According to PBEsol (partly with r2SCAN force constants) + T-matrix and Boltzmann transport, interstitial Co in wurtzite AlN [P63mc] (charge +1, 2 unpaired electrons, no free-carrier scattering, 1e20 defects/cm³, averaged over directions) (remark: the same calculation in r2SCAN missed its lab check on dopants that give free carriers; the defect's scattering is probably a little low; leaves out scattering by the defect's spin or reorientation) has a κL (300 K, boundary MFP 20 nm) of 26.9 W/(m·K), a κL (300 K, boundary MFP 100 nm) of 54.1 W/(m·K) and a κL (300 K, boundary MFP 1000 nm) of 88.9 W/(m·K).

At the PBEsol (partly with r2SCAN force constants) + T-matrix and Boltzmann transport level, Be on In's site in bixbyite In2O3 [Ia-3] (C2-symmetric In site, charge +3, Be relaxed off the site, no free-carrier scattering, 1e20 defects/cm³) (remark: the same calculation in r2SCAN missed its lab check on dopants that give free carriers; the defect's scattering is probably a little low) shows a κL (300 K, boundary MFP 20 nm) of 2.94 W/(m·K), a κL (300 K, boundary MFP 100 nm) of 4.56 W/(m·K) and a κL (300 K, boundary MFP 1000 nm) of 7.49 W/(m·K).

At the PBEsol (partly with r2SCAN force constants) + T-matrix and Boltzmann transport level, K on C's site in 4H-SiC [P63mc] (4H polytype, hexagonal (h) C site, charge +1, 2 unpaired electrons, no free-carrier scattering, averaged over directions) (remark: the same calculation in r2SCAN missed its lab check on dopants that give free carriers; the defect's scattering is probably a little low; leaves out scattering by the defect's spin or reorientation; rough, as it's largely extrapolated to long waves; from a small supercell, whose images affect the defect strongly; sensitive to a small gap between the defect's levels) shows a lattice thermal conductivity (LTC) with 1 × 10^21 defects/cm^3 at T = 300 K of 47.5 W/(m·K).

At the r2SCAN + T-matrix and Boltzmann transport level, interstitial Na in wurtzite ZnO [P63mc] (charge +1, no free-carrier scattering, 1e20 defects/cm³) (remark: this method missed its lab check on dopants that give free carriers; the defect's scattering is probably a little low) shows a 300 K lattice thermal conductivity k⊥c of 32.3 W/(m·K) and a c-axis lattice thermal conductivity κL at 300 K of 36.1 W/(m·K).

At the r2SCAN + T-matrix and Boltzmann transport level, a Cu interstitial (Cuᵢ) in rutile SnO₂ [No. 136] (net charge +2, 1 unpaired e⁻, 1E20 defects/cc, free-carrier scattering omitted) (remark: this method missed its lab check on dopants that give free carriers; the defect's scattering is probably a little low; leaves out scattering by the defect's spin or reorientation) shows a 300 K lattice thermal conductivity k⊥c of 25.6 W/(m·K) and a c-axis lattice thermal conductivity κL at 300 K of 38.2 W/(m·K).

At the PBEsol (partly with r2SCAN force constants) + T-matrix and Boltzmann transport level, In-site As (As(In)) in ZnInGaO₄ [No. 160] (ordered host, 1×10²⁰ defects per cm³ in charge state 0) (remark: the same calculation in r2SCAN missed its lab check; the real, disordered material conducts heat much less well) shows a c-axis lattice thermal conductivity κL at 300 K of 14.0 W/(m·K).

At the PBEsol (partly with r2SCAN force constants) + T-matrix and Boltzmann transport level, Zn on Ga's site in alpha-Ga2O3 [R-3c] (charge +1, 2 unpaired electrons, no free-carrier scattering, 1e20 defects/cm³, averaged over directions) (remark: the same calculation in r2SCAN missed its lab check on dopants that give free carriers; the defect's scattering is probably a little low; leaves out scattering by the defect's spin or reorientation; the change in the bonds probably reaches beyond the atoms calculated; sensitive to a small gap between the defect's levels) shows a phonon thermal conductivity at 300 K with defect-induced force-constant changes but no mass difference of 14.1 W/(m·K).

At the r2SCAN + T-matrix and Boltzmann transport level, Be-site P (P(Be)) in wurtzite BeO (charge state +1, free-carrier scattering neglected, directionally averaged) (remark: this method missed its lab check on dopants that give free carriers; the defect's scattering is probably a little low) shows a kL (300 K, defect conc. 1e17 cm⁻³) of 352 W/(m·K), a κL at 300 K with 1 × 10¹⁸ defects/cm³ of 343 W/(m·K), a lattice thermal conductivity at 300 K for a defect concentration of 1 × 10¹⁹ cm⁻³ of 281 W/(m·K), a lattice thermal conductivity at 300 K for a defect concentration of 1 × 10²⁰ cm⁻³ of 114 W/(m·K) and a lattice thermal conductivity (LTC) with 1 × 10^21 defects/cm^3 at T = 300 K of 24.8 W/(m·K).

At the HSE06 (partly with r2SCAN force constants) + T-matrix and Boltzmann transport level, In-site Zr (Zr(In)) in wurtzite InN [No. 186] (defect charge +1, conc. 1E20 cm-3, w/o free-carrier scattering, directional avg.) (remark: the same calculation in r2SCAN missed its lab check on dopants that give free carriers) shows a phonon thermal conductivity at 300 K with the defect's mass mismatch but unchanged force constants of 116 W/(m·K).

According to PBEsol (partly with r2SCAN force constants) + T-matrix and Boltzmann transport, Zr-site Ge (Ge(Zr)) in baddeleyite (ZrO₂) (charge state 0, defect concentration 1×10²⁰ cm⁻³, orientational average) (remark: the same calculation in r2SCAN missed its lab check; the host's anharmonic force constants fit less well than usual) has a phonon thermal conductivity at 300 K with the defect's mass mismatch but unchanged force constants of 10.7 W/(m·K) and a phonon thermal conductivity at 300 K with defect-induced force-constant changes but no mass difference of 9.69 W/(m·K).

At the r2SCAN + T-matrix and Boltzmann transport level, an As interstitial (Asᵢ) in zincblende InP (uncharged, spin moment 1 μB per defect, 1e20 defects per cm³) (remark: this method missed its lab check; leaves out scattering by the defect's spin or reorientation; its structure depends on the supercell's size) shows a LTC at 300 K with the defect modelled as massless and altering only the interatomic force constants of 17.0 W/(m·K).

At the HSE06 (partly with r2SCAN force constants) + T-matrix and Boltzmann transport level, Te-site P (P(Te)) in cubic ZnTe (defect charge -1, concentration 1e20 cm⁻³, carrier-phonon scattering not included) (remark: the same calculation in r2SCAN missed its lab check on dopants that give free carriers) shows a phonon thermal conductivity at 300 K with the defect's mass mismatch but unchanged force constants of 15.1 W/(m·K).